Task: estimate the DFT-HSE06 result for the W-Ir compound WIr4 (space group I4/m) (remark: doubtful: it includes the strain energy of another functional's geometry).
Answer: enthalpy of formation -0.21 eV atom⁻¹

Q: What does LAK give for TiTa2Mo (space group F-43m)?
A: The calculated band gap is 0.00 eV.

Q: What does DFT-PBEsol give for Mn3Ir13 (space group Amm2) (remark: not the ground state)?
A: The total magnetic moment per atom is 0.37 μ_B/atom.

Task: estimate the DFT-r2SCAN result for the Li-Au-Cu compound Li4AuCu3 (space group Pmm2).
Answer: electronic density of states near the Fermi level (within about 0.2 eV) 0.270 states/eV per atom